trigonal BaCoSiO6 [P312]; LAK (remark: not the ground state; doubtful: it includes the strain energy of another functional's geometry); formation energy: -1.99 eV per atom
tetragonal YHfZr2 [P4/mmm]; PBEsol; formation energy: 0.14 eV per atom
rhombohedral PbHgSe2 [R3m]; LDA (remark: doubtful: it includes the strain energy of another functional's geometry); formation energy: -0.15 eV per atom
rhombohedral ordered LuTe0.5S0.5 [R3m]; BEEF-vdW; formation energy: -1.46 eV per atom
orthorhombic Nb3Mo5 [Cmmm]; r2SCAN; formation energy: -0.11 eV per atom
monoclinic Sc6BiSbPS3 [C2]; HSE06; formation energy: -1.57 eV per atom
cubic MgTiAuZn [F-43m]; MS-PBEl; formation energy: -0.40 eV per atom
monoclinic PtTa2S4Se2 [C2/m]; HSE06+D3(BJ); formation energy: -1.00 eV per atom
cubic trinickel silicide [Pm-3m]; RPA@PBEsol (remark: doubtful: it includes the strain energy of another functional's geometry); formation energy: -0.40 eV per atom; vs measured: formation enthalpy = -149 kJ/mol (298 K)
monoclinic Y2Cu3Zn [Cm]; optPBE-vdW (remark: doubtful: it includes the strain energy of another functional's geometry); formation energy: -0.33 eV per atom
rhombohedral ordered Cd0.6Mg0.4Te [R3m]; r2SCAN; formation energy: -0.76 eV per atom
rhombohedral BiTlSe3 [R3m]; PET-OMAD-S+D3(BJ) (machine-learned potential); formation energy: -0.24 eV per atom
orthorhombic ordered LaCo2Si1.5Ge0.5 [Amm2]; r2SCAN; formation energy: -0.62 eV per atom
tetragonal LaAuZnGa2 [I-4m2]; PBEsol; formation energy: -0.63 eV per atom
cubic Bi3GaO [Pm-3m]; TPSS; formation energy: -0.12 eV per atom
triclinic MgBi2F12 [P-1]; r²SCAN+D3(BJ); formation energy: -2.37 eV per atom